Ni₃Cu₂Co₂ (space group C2/m, no. 12) by MACE-MPA-0 (machine-learned potential) (remark: without LO-TO splitting) => highest-frequency Γ mode without LO–TO splitting 256 cm^-1
LiZrPdIn (space group P-43m) by MACE-MPA-0 (machine-learned potential) (remark: without LO-TO splitting) => highest-frequency Γ mode without LO–TO splitting 411 cm^-1
CaOsF6 (space group R-3m) by r2SCAN (remark: without LO-TO splitting) => highest-frequency Γ mode without LO–TO splitting 660 cm^-1
MgNi₂B₂ (space group I4/mmm, no. 139) by PBEsol (remark: without LO-TO splitting) => highest-frequency Γ mode without LO–TO splitting 707 cm^-1